Computed values

gaseous (SiCl3)2O, name: hexachlorodisiloxane / binary-encounter-Bethe (BEB) theory on G0W0 levels//ωB97X-D3(BJ) (remark: not checked against measurements) / total electron impact ionisation cross-section at 200 eV 19.2 Å² / total electron impact ionisation cross-section at 500 eV 11.1 Å² / total electron impact ionisation cross-section at 1000 eV 6.65 Å²